Calculated properties

formula	system	theory	remark	result
V_O–2H complex near the o-Hf<sub>0.5</sub>Zr<sub>0.5</sub>O<sub>2</sub>(100)/a-SiO<sub>2</sub> interface	5.7 Å into the amorphous SiO2 from interface 1	r²SCAN	one site in one model; a metastable level in HSE06; the same calculation in HSE06 missed its lab check	transition level above valence band of orthorhombic Hf0.5Zr0.5O2 (+1/0) 0.32 eV
V_O–2H complex near the o-Hf<sub>0.5</sub>Zr<sub>0.5</sub>O<sub>2</sub>(100)/a-Al<sub>2</sub>O<sub>3</sub> interface	0.7 Å into the amorphous Al2O3 from interface 1	r²SCAN	one site in one model; the passivant doesn't stay bonded at the defect; the same calculation in HSE06 missed its lab check	transition level above valence band of orthorhombic Hf0.5Zr0.5O2 (+4/+2) 1.80 eV